Simulation summary

[r2SCAN meta-GGA] La2Ru2Ge (Immm): formation energy from the elements = -0.42 eV per atom